{"compound": "amorphous InGaZnO4 of low density (5.53 g/cm³)", "system": "O atom (neighbours Ga at 1.83 Å (which has 4 O), Zn at 2.05 Å (5 O), Zn at 2.20 Å (5 O), In at 2.27 Å (6 O); 3.55 Å from the defect) at an O vacancy (charge +2; the missing O was bonded to 1 In, 2 Ga and 1 Zn; nearest metals In at 2.4 Å, Ga at 2.5 Å, Zn at 2.5 Å, Ga at 2.7 Å and Ga at 3.3 Å), 1 eV broadening, energy scale calibrated to ZnO's measured peak", "method": "r²SCAN with a full core hole", "remark": "not checked against measurements; a learned potential made the glass", "O K-edge XANES peak height (absolute cross section, peak 1 of 3) [Mb]": 1.12, "σ_peak (O K-edge, 2nd of 3 peaks) [Mb]": 0.74, "O K-edge XANES peak cross-section (peak 3 of 3) [Mb]": 0.57}
{"compound": "indium gallium oxide (amorphous, 1 In per 1 Ga)", "system": "O atom (neighbours In at 2.02 Å (which has 4 O), In at 2.06 Å (5 O), In at 2.16 Å (6 O)), defect-free, quenched sample 1, 1 eV broadening, energy scale calibrated to ZnO's measured peak", "method": "r²SCAN with a full core hole", "remark": "not checked against measurements; a learned potential made the glass", "O K-edge XANES peak height (absolute cross section, peak 1 of 3) [Mb]": 0.93, "σ_peak (O K-edge, 2nd of 3 peaks) [Mb]": 0.70, "O K-edge XANES peak cross-section (peak 3 of 3) [Mb]": 0.62}
{"compound": "indium zinc oxide (amorphous, 1 In per 3 Zn)", "system": "O atom (of a hydroxyl; neighbours Zn at 2.03 Å (which has 4 O), Zn at 2.04 Å (4 O), Zn at 2.09 Å (4 O); H at 1.003 Å; 1.0 Å from the defect) at interstitial H (charge +1; as a hydroxyl; nearest metals Zn at 2.3 Å, Zn at 2.4 Å, Zn at 2.4 Å, Zn at 2.6 Å and Zn at 2.6 Å), 1 eV broadening, energy scale calibrated to ZnO's measured peak", "method": "r²SCAN with a full core hole", "remark": "not checked against measurements; a learned potential made the glass", "O K-edge peak absorption cross section (single peak) [Mb]": 1.42}
{"compound": "amorphous phase of In-Ga-Zn-O with 10:1:1 cation stoichiometry", "system": "O atom (neighbours In at 2.07 Å (which has 5 O), In at 2.15 Å (6 O), In at 2.19 Å (6 O)), defect-free, quenched sample 2, 1 eV broadening, energy scale calibrated to ZnO's measured peak", "method": "LAK with a full core hole on r²SCAN geometries", "remark": "not checked against measurements; a learned potential made the glass", "O K-edge XANES peak height (absolute cross section, peak 1 of 3) [Mb]": 0.86, "σ_peak (O K-edge, 2nd of 3 peaks) [Mb]": 0.73, "O K-edge XANES peak cross-section (peak 3 of 3) [Mb]": 0.63}
{"compound": "amorphous In-Ga-Zn oxide (In:Ga:Zn = 3:1:1)", "system": "O atom (neighbours Ga at 1.99 Å (which has 5 O), In at 2.11 Å (6 O), In at 2.15 Å (6 O), In at 2.24 Å (6 O)), defect-free, quenched sample 4, 1 eV broadening, energy scale calibrated to ZnO's measured peak", "method": "r²SCAN with half a core hole", "remark": "not checked against measurements; a learned potential made the glass", "O K-edge XANES peak height (absolute cross section, peak 1 of 2) [Mb]": 1.29, "σ_peak (O K-edge, 2nd of 2 peaks) [Mb]": 1.09}
{"compound": "amorphous phase of In-Ga-Zn-O with 2:2:1 cation stoichiometry", "system": "O atom (of a hydroxyl; neighbours Ga at 1.92 Å (which has 5 O), Zn at 2.00 Å (4 O); H at 0.995 Å; 1.0 Å from the defect) at interstitial H (charge +1; as a hydroxyl; nearest metals Ga at 2.3 Å, Zn at 2.5 Å, Zn at 2.9 Å, In at 3.0 Å and In at 3.1 Å), 1 eV broadening, energy scale calibrated to ZnO's measured peak", "method": "r²SCAN with half a core hole", "remark": "not checked against measurements; a learned potential made the glass", "O K-edge XANES peak height (absolute cross section, peak 1 of 2) [Mb]": 1.05, "σ_peak (O K-edge, 2nd of 2 peaks) [Mb]": 1.48}
{"compound": "amorphous phase of In-Ga-Zn-O with 1:3:6 cation stoichiometry", "system": "O atom (neighbours Ga at 1.84 Å (which has 4 O), Zn at 2.11 Å (4 O), Zn at 2.17 Å (4 O), In at 2.19 Å (5 O)), defect-free, quenched sample 1, 1 eV broadening, energy scale calibrated to ZnO's measured peak", "method": "r²SCAN with half a core hole", "remark": "not checked against measurements; a learned potential made the glass", "O K-edge XANES peak height (absolute cross section, peak 1 of 2) [Mb]": 1.05, "σ_peak (O K-edge, 2nd of 2 peaks) [Mb]": 1.07}
{"compound": "amorphous In-Ga-Zn oxide (In:Ga:Zn = 4:2:3)", "system": "O atom (neighbours Ga at 1.84 Å (which has 4 O), Ga at 1.84 Å (4 O), Zn at 1.99 Å (4 O)), defect-free, quenched sample 3, 1 eV broadening, energy scale calibrated to ZnO's measured peak", "method": "r²SCAN with a full core hole", "remark": "not checked against measurements; a learned potential made the glass", "O K-edge XANES peak height (absolute cross section, peak 1 of 2) [Mb]": 1.29, "σ_peak (O K-edge, 2nd of 2 peaks) [Mb]": 0.39}
{"compound": "amorphous phase of In-Ga-Zn-O with 1:1:2 cation stoichiometry", "system": "O atom (neighbours Ga at 1.86 Å (which has 4 O), Zn at 1.97 Å (4 O), In at 2.04 Å (5 O); 3.13 Å from the defect) at an O vacancy (charge 0; the missing O was bonded to 1 In and 2 Ga; nearest metals Ga at 1.5 Å, Ga at 1.6 Å, In at 2.3 Å, Zn at 3.1 Å and Ga at 3.4 Å), 1 eV broadening, energy scale calibrated to ZnO's measured peak", "method": "r²SCAN with a full core hole", "remark": "not checked against measurements; a learned potential made the glass", "O K-edge XANES peak height (absolute cross section, peak 1 of 2) [Mb]": 1.00, "σ_peak (O K-edge, 2nd of 2 peaks) [Mb]": 0.49}
{"compound": "amorphous phase of In-Ga-Zn-O with 2:1:1 cation stoichiometry", "system": "O atom (neighbours Zn at 1.93 Å (which has 4 O), In at 2.09 Å (4 O), In at 2.29 Å (5 O), Zn at 2.42 Å (5 O); 2.71 Å from the defect) at an O vacancy (charge +2; the missing O was bonded to 2 In and 1 Ga; nearest metals In at 2.2 Å, Ga at 2.7 Å, Zn at 2.7 Å, In at 2.7 Å and Zn at 3.0 Å), 1 eV broadening, energy scale calibrated to ZnO's measured peak", "method": "LAK with a full core hole on r²SCAN geometries", "remark": "not checked against measurements; a learned potential made the glass", "O K-edge XANES peak height (absolute cross section, peak 1 of 7) [Mb]": 0.29, "σ_peak (O K-edge, 2nd of 7 peaks) [Mb]": 0.73, "O K-edge XANES peak cross-section (peak 3 of 7) [Mb]": 0.87, "cross section at the 4th of 7 maxima in the O K-edge XANES [Mb]": 0.70, "cross section at the 5th of 7 maxima in the O K-edge XANES [Mb]": 0.50, "cross section at the 6th of 7 maxima in the O K-edge XANES [Mb]": 0.51}
{"compound": "amorphous Ga2O3", "system": "O atom (neighbours Ga at 1.95 Å (which has 3 O), Ga at 1.97 Å (5 O), Ga at 2.00 Å (4 O), Ga at 2.10 Å (5 O); 2.22 Å from the defect) at an O vacancy (charge 0; the missing O was bonded to 3 Ga; nearest metals Ga at 1.6 Å, Ga at 1.6 Å, Ga at 1.9 Å, Ga at 3.4 Å and Ga at 3.5 Å), 1 eV broadening, energy scale calibrated to ZnO's measured peak", "method": "r²SCAN with half a core hole", "remark": "not checked against measurements; a learned potential made the glass", "O K-edge XANES peak height (absolute cross section, peak 1 of 5) [Mb]": 0.54, "σ_peak (O K-edge, 2nd of 5 peaks) [Mb]": 1.07, "O K-edge XANES peak cross-section (peak 3 of 5) [Mb]": 1.11, "cross section at the 4th of 5 maxima in the O K-edge XANES [Mb]": 0.73, "cross section at the 5th of 5 maxima in the O K-edge XANES [Mb]": 0.86}
{"compound": "amorphous In-Ga oxide (In:Ga = 3:1)", "system": "O atom (neighbours In at 2.13 Å (which has 7 O), In at 2.14 Å (5 O), In at 2.16 Å (6 O), In at 2.32 Å (6 O)), defect-free, quenched sample 1, 1 eV broadening, energy scale calibrated to ZnO's measured peak", "method": "r²SCAN with a full core hole", "remark": "not checked against measurements; a learned potential made the glass", "O K-edge XANES peak height (absolute cross section, peak 1 of 2) [Mb]": 1.02, "σ_peak (O K-edge, 2nd of 2 peaks) [Mb]": 0.99}
{"compound": "amorphous phase of In-Ga-Zn-O with 1:3:2 cation stoichiometry", "system": "O atom (neighbours Ga at 1.90 Å (which has 5 O), Ga at 1.94 Å (4 O), Zn at 2.18 Å (4 O), In at 2.25 Å (5 O); 1.91 Å from the defect) at an O vacancy (charge +2; the missing O was bonded to 3 Ga; nearest metals Ga at 1.9 Å, Ga at 1.9 Å, Ga at 2.4 Å, Zn at 2.7 Å and Zn at 3.1 Å), 1 eV broadening, energy scale calibrated to ZnO's measured peak", "method": "r²SCAN with a full core hole", "remark": "not checked against measurements; a learned potential made the glass", "O K-edge XANES peak height (absolute cross section, peak 1 of 3) [Mb]": 1.32, "σ_peak (O K-edge, 2nd of 3 peaks) [Mb]": 0.79, "O K-edge XANES peak cross-section (peak 3 of 3) [Mb]": 0.58}
{"compound": "amorphous In₂O₃", "system": "O atom (neighbours In at 2.04 Å (which has 5 O), In at 2.06 Å (6 O), In at 2.06 Å (5 O)), defect-free, quenched sample 2, 1 eV broadening, energy scale calibrated to ZnO's measured peak", "method": "r²SCAN with half a core hole", "remark": "not checked against measurements; a learned potential made the glass", "O K-edge XANES peak height (absolute cross section, peak 1 of 2) [Mb]": 0.68, "σ_peak (O K-edge, 2nd of 2 peaks) [Mb]": 1.13}